DFT results

With MS1, we obtain for an I substitutional on Cl (I_Cl) in a sheet of SbSeCl (1 in 12) (remark: doubtful: it includes the strain energy of another functional's geometry) a substitutional energy of 0.5 eV.

With PET-OMat-S (machine-learned potential), we obtain for NiCu3Ba2P8 (P-4m2) a volume of 19 Å3/atom.

With rev-vdW-DF2, we obtain for a sheet of Sn3Se2S4 (P-1) (1 layer) an E_f of -0.4 eV/atom.

Calculations on AgMg3Ca2 (10-10) (P63/mmc) (15.8 Å film) with PET-OMat-S (machine-learned potential) yield a surface energy σ of 0.6 J/m2.

Calculations on Nb2Mo6CN7 (P3m1) with mBEEF yield a density of states within about 0.4 eV of the Fermi energy of 0.312 states/eV per atom.

With DFT-PBEsol, we obtain for a Cu substitutional on Co (Cu_Co) in natrochalcite-type NaH3Co2Mo2O10 (1 in 4) (remark: doubtful: the cell isn't fully relaxed) a substitutional energy of 0.2 eV.

With DFT-PBEsol, we obtain for Ba2CoSi2O7 (C2/c) a largest local spin magnetic moment μ_spin of 2.422 μB.

With mBEEF, we obtain for a Pb substitutional on Cu (Pb_Cu) in wurtzite-stannite Cu2MgSiS4 (1 in 8) (remark: doubtful: it includes the strain energy of another functional's geometry) a substitutional energy of 2.6 eV.

Calculations on PtFeHf2Sb2 (110) (I-42d) (10.9 Å film) with mTASK yield an EA of 3.2 eV.

Calculations on a Pt substitutional on Ru (Pt_Ru) (site 5 of 8) in Ni2IrRu4 (P3m1) (12.5% Pt) with hybrid DFT (HSE06) yield a density of states within about 0.4 eV of the Fermi energy of 0.722 states/eV per atom.

With DFT (LDA), we obtain for a (110)-oriented film of HgCa (about 10 Å thick, with Cd for the outermost Hg) a density of states within about 0.2 eV of the Fermi energy of 0.771 states/eV per atom.

Calculations on a Li substitutional on Zn (Li_Zn) in a sheet of zinc molybdate (1 in 6) with hybrid DFT (HSE06) (remark: doubtful) yield a VBM depth below vacuum of 8.9 eV.

With hybrid DFT (HSE06), we obtain for Mg4CsAs3 (P4/mmm) an a-axis lattice constant of 4.470 Å, a c-axis lattice parameter of 10.85 Å, a theoretical density of 3.485 g/cm3, a mean NN distance of 2.801 Å and a Cs–neighbour distance averaged over the 20 closest atoms of 4.225 Å.

Calculations on a neutral Sc vacancy defect (Vac_Sc) (site 2 of 3) in TiSc5As6 (C2/m) (36-atom cell) with DFT (r2SCAN) yield a density of states within about 0.4 eV of the Fermi energy of 0.215 states/eV per atom.

With DFT (r2SCAN), we obtain for a neutral Ti vacancy in TiIr2In (P4/mmm) (32-atom cell) a density of states within about 0.4 eV of the Fermi energy of 0.348 states/eV per atom.

Calculations on a neutral H interstitial in MgCrPd6 (P4/mmm) (32-atom cell) with DFT-PBEsol yield a density of states within about 0.4 eV of the Fermi energy of 0.936 states/eV per atom, a net μ_spin per cell of 0.000 μB and a largest local spin magnetic moment μ_spin of 2.788 μB.